We ran MACE-MPA-0 (machine-learned potential) on NaNiF3 (space group Pm-3m, #221) (remark: without LO-TO splitting) and found that its highest zone-center phonon frequency is 485 cm⁻¹.